ωB97X-D3(BJ) predicts that gaseous SiCl3⁺ (singlet, cation of: silicon trichloride) has a Hirshfeld charge on the Si atom of 0.62 e and a Hirshfeld charge on each Cl atom of 0.13 e.
ωB97X-D3(BJ) predicts that gaseous SiHF (name: fluorosilylene) has a Hirshfeld charge on the Si atom of 0.32 e, a Hirshfeld charge on the H atom of -0.11 e and a Hirshfeld charge on the F atom of -0.21 e.
ωB97X-D3(BJ) predicts that gaseous SiCl2(thf)⁺ (doublet, cation of: dichloro(tetrahydrofuran)silicon) has a Hirshfeld charge on the Si atom of 0.43 e, a Hirshfeld charge on each Cl atom of -0.02 e, a Hirshfeld charge on the tetrahydrofuran ligand of 0.59 e, a Hirshfeld spin population on the Si atom of 0.69, a Hirshfeld spin population on each Cl atom of 0.12 and a Hirshfeld spin population on the tetrahydrofuran ligand of 0.08.
ωB97X-D3(BJ) predicts that gaseous Si(CF3)2 (name: bis(trifluoromethyl)silicon) has a Hirshfeld charge on the Si atom of 0.32 e and a Hirshfeld charge on each trifluoromethyl ligand of -0.16 e.
ωB97X-D3(BJ) gives gaseous Si(nPr)Cl3 (name: trichloro(propyl)silane) a Hirshfeld charge on the Si atom of 0.36 e, a Hirshfeld charge on the propyl ligand of -0.02 e and a Hirshfeld charge on each Cl atom of -0.11 e.
ωB97X-D3(BJ) gives gaseous SiH2(OiPr)⁻ (singlet, anion of: dihydrido(isopropoxo)silicon) a Hirshfeld charge on the Si atom of -0.26 e, a Hirshfeld charge on each lone H on the central Si of -0.17 e and a Hirshfeld charge on the isopropoxo ligand of -0.40 e.
ωB97X-D3(BJ) predicts that gaseous SiH3Et (name: ethylsilane) has a Hirshfeld charge on the Si atom of 0.30 e, a Hirshfeld charge on each lone H on the central Si of -0.08 e and a Hirshfeld charge on the ethyl ligand of -0.07 e.
ωB97X-D3(BJ) predicts that gaseous SiF(NH2)⁺ (doublet, cation of: amidofluorosilicon) has a Hirshfeld charge on the Si atom of 0.90 e, a Hirshfeld charge on the F atom of -0.09 e, a Hirshfeld charge on the amido ligand of 0.19 e, a Hirshfeld spin population on the Si atom of 0.81, a Hirshfeld spin population on the F atom of 0.08 and a Hirshfeld spin population on the amido ligand of 0.11.
ωB97X-D3(BJ) gives gaseous SiF(OH)2⁻ (singlet, anion of: fluorodihydroxosilicon) a Hirshfeld charge on the Si atom of -0.07 e, a Hirshfeld charge on the F atom of -0.33 e, a least positive Hirshfeld charge on one hydroxo ligand of -0.31 e and a most positive Hirshfeld charge on one hydroxo ligand of -0.30 e.
ωB97X-D3(BJ) predicts that gaseous SiMe3(nPr) (name: trimethyl(propyl)silane) has a Hirshfeld charge on the Si atom of 0.38 e, a Hirshfeld charge on each methyl ligand of -0.10 e and a Hirshfeld charge on the propyl ligand of -0.09 e.
ωB97X-D3(BJ) gives gaseous SiFClI2⁻ (doublet, anion of: chlorofluorodiiodosilane) a Hirshfeld charge on the Si atom of 0.16 e, a Hirshfeld charge on the F atom of -0.24 e, a Hirshfeld charge on the Cl atom of -0.23 e, a Hirshfeld charge on each I atom of -0.35 e, a Hirshfeld spin population on the Si atom of 0.40 and a Hirshfeld spin population on the F atom of 0.01.
ωB97X-D3(BJ) gives gaseous Si(iPr)4⁺ (doublet, cation of: tetraisopropylsilane) a Hirshfeld charge on the Si atom of 0.45 e, a least positive Hirshfeld charge on one isopropyl ligand of 0.06 e, a most positive Hirshfeld charge on one isopropyl ligand of 0.38 e, a Hirshfeld spin population on the Si atom of 0.17, a lowest Hirshfeld spin population on one isopropyl ligand of 0.06 and a highest Hirshfeld spin population on one isopropyl ligand of 0.70.
ωB97X-D3(BJ) predicts that gaseous SiH2(OMe) (name: dihydrido(methoxo)silicon) has a Hirshfeld charge on the Si atom of 0.28 e, a least positive Hirshfeld charge on one lone H on the central Si of -0.08 e, a most positive Hirshfeld charge on one lone H on the central Si of -0.07 e, a Hirshfeld charge on the methoxo ligand of -0.14 e, a Hirshfeld spin population on the Si atom of 0.76 and a lowest Hirshfeld spin population on one lone H on the central Si of 0.06.
ωB97X-D3(BJ) predicts that gaseous Si(NMe2)3(OH) (name: tris(dimethylamino)(hydroxy)silane) has a Hirshfeld charge on the Si atom of 0.48 e, a Hirshfeld charge on each dimethylamido ligand of -0.12 e and a Hirshfeld charge on the hydroxo ligand of -0.15 e.
ωB97X-D3(BJ) gives gaseous SiEt(OMe)3⁺ (doublet, cation of: ethyltrimethoxysilane) a Hirshfeld charge on the Si atom of 0.63 e, a Hirshfeld charge on the ethyl ligand of 0.37 e, a Hirshfeld charge on each methoxo ligand of 0.00 e, a Hirshfeld spin population on the Si atom of 0.13, a Hirshfeld spin population on the ethyl ligand of 0.67 and a Hirshfeld spin population on each methoxo ligand of 0.07.
ωB97X-D3(BJ) predicts that gaseous SiF2(OH)2 (name: difluorodihydroxysilane) has a Hirshfeld charge on the Si atom of 0.62 e, a Hirshfeld charge on each F atom of -0.19 e and a Hirshfeld charge on each hydroxo ligand of -0.12 e.